DFT results

r2SCAN with a full core hole gives the mean spectrum of 8 random O atoms in amorphous multicomponent oxide with In, Ga and Zn cations in a mole ratio of 2:1:1 (quenched structure 8, no defects, broadening of 1 eV, energy axis shifted so the ZnO peak matches experiment) (remark: not checked against measurements; a learned potential made the glass) an O K-edge XANES peak cross-section (only peak) of 1.04 Mb.
r2SCAN with a full core hole predicts that an O atom (neighbours Zn at 2.01 Å (which has 4 O), In at 2.04 Å (6 O), Zn at 2.07 Å (4 O), In at 2.11 Å (6 O)) in amorphous In-Zn-O with In:Zn = 5:1 (quenched structure 6, no defects, broadening of 1 eV, energy axis shifted so the ZnO peak matches experiment) (remark: not checked against measurements; a learned potential made the glass) has an O K-edge absorption cross section at the 1st of 3 peaks of 0.83 Mb, a X-ray absorption cross-section σ at the 2nd of 3 O K-edge peaks of 0.79 Mb and a σ_abs at the 3rd of 3 O K-edge peaks of 0.87 Mb.